Computed values

[r²SCAN on r²SCAN+rVV10 geometries] α-cristobalite SiO2(101) surface with 4.9 single silanol groups per nm², C atom (in C8H17FeN2; bonded to 2 N and C) of the adsorbed product of the step O-H* + Fe(iPr-amd)2 → O-Fe(iPr-amd)* + HiPr-amd (iPr-amd = N,N'-diisopropylacetamidinato), adsorbed at a surface density of 0.61 × 10¹⁴ per cm² (remark: the product may have lower forms; less sure, as electrons probably drifted into a level that the hole pulls down): Bader charge of C (with the core hole, counting its charge) = -0.21 e, adsorbate's gain of Bader electrons with the core hole (which overstates the charge transfer) = 0.16
[PBEsol] hydroxyl-terminated α-Al2O3(0001) (15.3 μ-OH/nm²), band of the umbrella of CH3 bonded to Si (3 modes per cell) at the reacting site before the step O-SiMe3* + TiCl4 → O-TiCl3* + SiMe3Cl (earlier: SiMe3(NMe2) binds at O-H and loses NMe2 as HNMe2), simulation cell of 1.4 nm² (remark: such values missed their lab check in r2SCAN+rVV10): harmonic wavenumber (intensity-weighted mean) = 1187 cm-1